{"compound": "RuSbAs", "space_group": "P21/c", "system": "(010) surface, 16.1 Å film", "method": "GGA-PBEsol", "valence band maximum below the vacuum level [eV]": 4.9}
{"compound": "post-perovskite calcium metastannate", "method": "HSE", "calculated min. direct gap [eV]": 4.384}
{"compound": "hexagonal V4GaC3", "space_group": "P63/mmc", "method": "optB88-vdW", "remark": "doubtful: it includes the strain energy of another functional's geometry", "E_f [eV/atom]": -0.6}
{"compound": "tetragonal Ta8Cr", "space_group": "I4/mmm", "system": "(110) facet, 13.8 Å thick", "method": "vdW-DF3-opt2", "E_vac − EF [eV]": 4.9}
{"compound": "trigonal In4Al2As5Sb", "space_group": "P3m1", "system": "neutral indium antisite on the arsenic site (In_As) (site 1 of 5), 36-site supercell", "method": "r²SCAN", "remark": "doubtful: the moment doesn't fit the electron count, so bands are partly filled on this k-mesh", "total magnetic moment per cell [μ_B]": 1.111, "maximum spin magnetic moment on a single atom [μ_B]": 0.166}
{"compound": "hexagonal Mn3Fe", "space_group": "P63/mmc", "system": "(10-10) facet, 12.7 Å thick", "method": "MACE-MPA-0 (machine-learned potential)", "surface formation energy [J m-2]": 3.0}
{"compound": "monoclinic Ti3Nb3Ge4", "space_group": "C2", "system": "substitutional silicon on the germanium site (Si_Ge) (site 1 of 3), site fraction 1/12", "method": "HSE", "electronic DOS in a window of about ±0.4 eV centered on the Fermi energy [states/eV per atom]": 0.292}
{"compound": "tetragonal Zn4SiGeSe8", "space_group": "I-4", "method": "PET-OMAD-S (machine-learned potential)", "V/N [Å3/atom]": 23}
{"compound": "TaIr", "space_group": "I41/amd", "system": "Nb substituting for Ta, 1 in 18", "method": "r²SCAN", "lattice parameter a [Å]": 3.899, "unit-cell parameter c [Å]": 8.378, "average bond length at the dopant site (12 nearest neighbors) [Å]": 2.828, "ΔV_atom/V_atom [%]": 0.009}
{"compound": "CaHgSn", "space_group": "P63mc", "system": "(10-10) surface, 4.2 Å film", "method": "HSE", "calculated band gap Eg [eV]": 0.0}
{"compound": "tetragonal CaPd2In7", "space_group": "I4/mmm", "system": "neutral indium vacancy (V_In) (5-fold site), relative to the pure elements, supercell of 30 atoms", "method": "HSE", "remark": "doubtful: it includes the strain energy of another functional's geometry", "E_f [eV]": 1.3}
{"compound": "hexagonal SrAl2As2", "space_group": "P63/mmc", "system": "neutral strontium interstitial (Sr_i), 40-site supercell", "method": "HSE", "calculated largest eigenvalue gap in the neighborhood of the Fermi level [eV]": 0.499, "calculated energy gap between occupied and unoccupied states [eV]": 0.499}